Simulation summary

r2SCAN run on m-hafnia, Fe_Hf, total magnetic moment 5 μB for q = -1 and 4 μB for q = -2 (remark: the host also self-traps holes; such energies were too low in their lab check) finished: vertical PL energy, valence band hole captured by the defect at q = -2 = 2.29 eV, vertical photoionisation energy for hole release from charge state -1 = 3.94 eV